Calculated properties

Formula, System, Method, Result
clean Ru(0001), "inhibitor layer of HCOOH (bound by HCOOH → CHO2* + ½ H2), in-plane cell area 1.57 nm², areal density of 0.6 molecules/nm²", r²SCAN+rVV10, "vacuum level relative to the Fermi level, E_vac − EF 4.92 eV"
an adlayer of HCOO on W(110), 1.14 nm² cell, rev-vdW-DF2, "Φ at 8.8 adsorbates per nm² 5.30 eV; mean Bader partial charge summed over each adsorbate, at 8.8 adsorbates per square nanometer -0.62 e"
bare Mo(110), "inhibitor layer of butyltrihydroxysilane (bound by Si(nBu)(OH)3 → SiC4H11O3* + ½ H2), 1.54 nm² cell, 0.7 molecules per nm²", r²SCAN+rVV10, "vacuum level relative to the Fermi level, E_vac − EF 4.09 eV"
atomic H adlayer on the Mo/Si-terminated (110) surface of tetragonal MoSi2, A = 1.25 nm², rev-vdW-DF2, "Φ at 22.4 adsorbates per nm² 4.82 eV; mean Bader partial charge summed over each adsorbate, at 22.4 adsorbates per square nanometer -0.44 e; Φ at 24.0 adsorbates per nm² 4.54 eV; mean Bader partial charge summed over each adsorbate, at 24.0 adsorbates per square nanometer -0.42 e"